First-principles data

According to r2SCAN+D3(BJ), YAlCl6 (C2) has a calculated smallest direct gap of 5.094 eV. According to DFT-LDA, Sc2FeAl4Sn2 (#139) has an energy of formation of -0.54 eV/atom. According to r2SCAN meta-GGA, In3Ga4Sb6As (#8) has an energy of formation of -0.23 eV/atom. According to HSE06 hybrid DFT, MgCd2Zn2O5 (#20) has a reflectance at 589 nm of 15.52 %, a refractive index at 589 nm of 2.297, an extinction coefficient at 589 nm of 0.072, a refractive index at 193 nm of 1.864 and an extinction coefficient at 193 nm of 0.440. At the r2SCAN meta-GGA level, Sc2Ti3N4 (#164) shows a density of 4.736 g/cm³, a mean distance to the nearest neighbour of 2.140 Å, a lattice constant a of 3.070 Å, a lattice constant c of 12.44 Å and a mean distance from the Ti site to its first shell of neighbours of 2.117 Å. At the optB88-vdW level, MgAl2SiO6 (#148) shows a hole mass (harmonic mean over directions) of 1.964 m_e. According to rev-vdW-DF2, CuSiO3 (#51) (-2.4% (001) biaxial strain, out-of-plane dimension fixed) (remark: not the ground state) has a largest spin moment on one atom of 0.633 μB, an energy relative to the unstrained cell of 9.833 meV/atom and a mean in-plane stress, positive in tension of -5.447 GPa. According to HSE06 hybrid DFT, Lu2CS (#166) (fixed Y2CS cell) has a calculated smallest direct gap of 1.163 eV. According to r2SCAN meta-GGA, TiW2Mo4Al (#160) (ordered, space group R3m, 50% unlike pairs) has a density of 10.97 g/cm³ and a mean distance to the nearest neighbour of 2.696 Å. According to M08-HX, C4H7BrINS2 (Cc) (-4.5% uniaxial strain along [100]) has a calculated band gap of 5.98 eV. At the HISS level, Y3FeGa5 (#189) shows a calculated band gap of 0.00 eV. According to GGA-PBEsol, Au3NbTe4 (#111) has a volume of 27.0 Å³/atom. According to r2SCAN meta-GGA, MoRu3 (#25) (uniaxial [010] strain of +2%) has a density of states within about 0.2 eV of the Fermi level of 0.900 states/eV per atom, a mean Fermi velocity of 4.703 10⁵ m/s, an energy relative to the unstrained cell of 8.649 meV/atom and a uniaxial stress, positive in tension of 9.836 GPa. According to HSE06 hybrid DFT, AlBi3Mo4N12 (C2) has a calculated smallest direct gap of 1.780 eV. According to GGA-PBEsol, CoNi3Au2Sn8 (#6) has a volume of 19.3 Å³/atom. According to HSE06 hybrid DFT, Ga2BN3 (#44) (under an applied pressure of 5 GPa) (remark: doubtful) has a mean electron mass of 0.31 m_e.